Computed values

According to r2SCANh, Mg3LaSb5Se6S6 (Cm) has a net moment of 0.0 μB per atom.
According to r2SCAN+rVV10, Al15In4BAs20 (P1) has a net moment of 0.0 μB per atom.
According to r²SCAN, SnAu2ZnS4 (C2/m) has a net moment of 0.0 μB per atom.
According to r²SCAN, GaInSrO4 (Pnma) has a net moment of 0.0 μB per atom.
At the r²SCAN level, Mg3BN3 (P4/mmm) shows a net moment of 0.0 μB per atom.
At the r2SCAN+rVV10 level, Cu2BC4NI2 (C2) shows a net moment of 0.0 μB per atom.
At the optB86b-vdW level, BeHfB (P-6m2) shows a net moment of 0.0 μB per atom.
At the r2SCAN+rVV10 level, SnPtSe (Pbca) shows a net moment of 0.0 μB per atom.
According to HSEsol, BiLiSe2 (P41212) has a net moment of 0.0 μB per atom.
According to PBEsol, Ta3Sn (Pm-3n) has a net moment of 0.0 μB per atom.
At the r²SCAN level, CuRu4V2Ge (P4/mmm) shows a net moment of 0.0 μB per atom.
According to r2SCAN+U, VAl2O5 (Cmcm) (remark: the magnetic order is undecided) has a net moment of 0.1 μB per atom.
At the r2SCAN+rVV10 level, Nb3Ti3SbTe13 (R3m) shows a net moment of 0.0 μB per atom.
At the r²SCAN level, Ti3Mg2Lu2CaO12 (I41/acd) shows a net moment of 0.0 μB per atom.
At the r²SCAN level, Pb2Ag3Ge3As6 (I-43m) shows a net moment of 0.0 μB per atom.
According to r2SCAN+rVV10, BiHf3 (P42/n) has a net moment of 0.0 μB per atom.
According to PBEsol, Nb2ZnN (P63/mmc) has a net moment of 0.0 μB per atom.
At the r²SCAN level, Sn3Mn8Ca4Na4Sb5 (P4mm) shows a net moment of 0.0 μB per atom.
According to HSE06, ZrMgN2 (R-3m) has a net moment of 0.0 μB per atom.
According to r²SCAN, NbHfC (Pmn21) has a net moment of 0.0 μB per atom.
At the r²SCAN level, Fe2MnGe2 (Pmma) shows a net moment of 0.0 μB per atom.
At the r²SCAN level, MnCrSi4 (P6222) shows a net moment of 0.0 μB per atom.
According to r2SCAN+rVV10, Ti2Zr2LaBa3N8 (P4mm) has a net moment of 0.0 μB per atom.
According to r²SCAN, InIr6TaB (F-43m) has a net moment of 0.0 μB per atom.
According to r²SCAN, ZnCaSiH (P4/nmm) has a net moment of 0.0 μB per atom.
According to r²SCAN, AlMgSiAs3 (C2221) has a net moment of 0.0 μB per atom.
At the PBEsol level, Ta2Ca2O6F (Fd-3m) shows a net moment of 0.0 μB per atom.
According to r²SCAN, Al2Ga2Os4Ge3 (P-4c2) has a net moment of 0.0 μB per atom.
According to r²SCAN, Ca2GeO4 (Cmce) has a net moment of 0.0 μB per atom.
According to r²SCAN, LiNaKAs (R3m) has a net moment of 0.0 μB per atom.
At the r²SCAN level, NbSiSe (P4/nmm) shows a net moment of 0.0 μB per atom.
At the r²SCAN level, AlCsO2 (I41/amd) shows a net moment of 0.0 μB per atom.